Simulation summary

At the ωB97M(2)//PBE0-D3(BJ) level, the gas-phase reaction In(NEtMe)3 + H2O → In(NEtMe)2(OH) + HNEtMe (remark: not checked against measurements; the saddle lies below the separated products; the reactants first form a complex; the barrier from the reactants' complex may be much higher) shows a single-step enthalpy barrier at 298 K from separated reactants of -49.1 kJ/mol. At the B2GP-PLYP-D3(BJ)//ωB97X-D3(BJ) level, the F⁺ + C₂HF + 2e⁻ channel in electron ionization of gaseous CF₂=CH (parent molecule: 2,2-difluorovinyl radical) (remark: not checked against measurements) shows a 0 K thermochemical threshold energy of 19.98 eV.